Calculated properties

## KH4WNS4 [I-4]
r2SCAN+D3(BJ) results
remark: doubtful
harmonic average of the effective mass of holes over crystal directions: 2.978 m_0

## Pb2LaTaO6 [R-3]
r2SCAN meta-GGA results
remark: doubtful
harmonic average of the effective mass of holes over crystal directions: 0.882 m_0

## CsRb3AuICl2 [Pm]
r2SCAN+D3(BJ)-ATM results
remark: doubtful
harmonic average of the effective mass of holes over crystal directions: 2.044 m_0

## calcium metatantalate [P4/mmm]
MS2 results
remark: doubtful
harmonic average of the effective mass of holes over crystal directions: 1.491 m_0

## tetraarsenic pentasulfide [P21]
r2SCAN+D3(BJ) results
harmonic average of the effective mass of holes over crystal directions: 1.292 m_0

## K2ZnGeO4 [I-4]
r2SCAN meta-GGA results
harmonic average of the effective mass of holes over crystal directions: 2.491 m_0

## SnSiO4 [P2/c]
DFT (PBEsol) results
remark: doubtful
harmonic average of the effective mass of holes over crystal directions: 1.949 m_0

## AlSb2O4Br [P4/mmm]
TASK results
harmonic average of the effective mass of holes over crystal directions: 0.671 m_0
median optical transition energy: 7.119 eV

## Nb2FeNiSn2 [I-42d]
r2SCAN meta-GGA results
harmonic average of the effective mass of holes over crystal directions: 1.945 m_0

## BeZn3TeS3 [R3m]
r2SCAN meta-GGA results
harmonic average of the effective mass of holes over crystal directions: 0.415 m_0

## SrYAgSe3 [Cmcm]
r2SCAN+rVV10 results
harmonic average of the effective mass of holes over crystal directions: 0.466 m_0

## IrSF [P3m1]
SCAN results
harmonic average of the effective mass of holes over crystal directions: 1.396 m_0

## KInS2 [P3m1]
DFT (PBEsol) results
harmonic average of the effective mass of holes over crystal directions: 0.871 m_0

## Ca2CdZnO4 [I-42m]
DFT (PBEsol) results
harmonic average of the effective mass of holes over crystal directions: 2.424 m_0

## Cs3InP2 [Ibam]
DFT (PBEsol) results
remark: doubtful
harmonic average of the effective mass of holes over crystal directions: 1.422 m_0

## BeCdSSe [Pmm2]
r2SCAN meta-GGA results
harmonic average of the effective mass of holes over crystal directions: 0.403 m_0
Voigt–Reuss–Hill shear modulus: 29.58 GPa
Young's modulus (Voigt–Reuss–Hill average): 77.78 GPa
VRH Poisson's ratio: 0.315
longitudinal wave speed c_L in a polycrystal: 4.868 km s⁻¹

## KBrCl2 [R-3m]
vdW-DF2 results
harmonic average of the effective mass of holes over crystal directions: 1.896 m_0
Voigt–Reuss–Hill shear modulus: 3.32 GPa
Young's modulus (Voigt–Reuss–Hill average): 9.32 GPa
elastic stiffness constant C11: 19.51 GPa
elastic stiffness constant C12: 16.69 GPa

## copper(I) phosphate [P-3m1]
DFT-LDA results
remark: doubtful
harmonic average of the effective mass of holes over crystal directions: 2.363 m_0

## Sb4SSeTe4 [Cm]
r2SCAN+D3(BJ) results
harmonic average of the effective mass of holes over crystal directions: 0.312 m_0

## MgHfIrGa [F-43m]
WC results
harmonic average of the effective mass of holes over crystal directions: 0.533 m_0

## Sn2Pb3GeTe6 [P1]
r2SCAN meta-GGA results
remark: doubtful
harmonic average of the effective mass of holes over crystal directions: 0.209 m_0

## CdHg3H4Br4 [P1]
MGGAC results
harmonic average of the effective mass of holes over crystal directions: 5.151 m_0

## Ba2CaF6 [Immm]
r2SCAN+rVV10 results
remark: doubtful
harmonic average of the effective mass of holes over crystal directions: 4.404 m_0

## In2Ga2AlP5 [Imm2]
r2SCAN meta-GGA results
harmonic average of the effective mass of holes over crystal directions: 0.405 m_0

## TiSHI [R3m]
r2SCAN meta-GGA results
harmonic average of the effective mass of holes over crystal directions: 1.238 m_0

## CsKNaP [P-3m1]
DFT (PBEsol) results
remark: doubtful: it relaxed to a cell whose proportions differ from the given one's by over 8%
harmonic average of the effective mass of holes over crystal directions: 1.187 m_0
Voigt–Reuss–Hill shear modulus: 7.47 GPa
Young's modulus (Voigt–Reuss–Hill average): 18.10 GPa
elastic stiffness constant C11: 33.18 GPa
elastic stiffness constant C12: 11.02 GPa

## RaMgPH [P3m1]
DFT (PBEsol) results
harmonic average of the effective mass of holes over crystal directions: 0.668 m_0
Voigt–Reuss–Hill shear modulus: 27.07 GPa
Young's modulus (Voigt–Reuss–Hill average): 67.17 GPa
elastic stiffness constant C11: 98.60 GPa
elastic stiffness constant C12: 41.30 GPa

## TlMgBiBr6 [P312]
AM05 results
harmonic average of the effective mass of holes over crystal directions: 1.557 m_0

## ZnGa2ZrN4 [I-4]
DFT (PBEsol) results
remark: doubtful
harmonic average of the effective mass of holes over crystal directions: 1.047 m_0

## InGaAl2Sb4 [P-4m2]
LAK results
harmonic average of the effective mass of holes over crystal directions: 0.119 m_0

## LiSc2TaO6 [P21/c]
DFT (PBEsol) results
remark: doubtful: two programs disagree under PBEsol
harmonic average of the effective mass of holes over crystal directions: 3.390 m_0

## Al2B2AsP3 [Pm]
r2SCAN+D3(BJ)+SOC results
harmonic average of the effective mass of holes over crystal directions: 0.421 m_0
alloy formation enthalpy from the Pmn21 parent compounds AlBP2 and AlBAs2: -15.66 meV atom⁻¹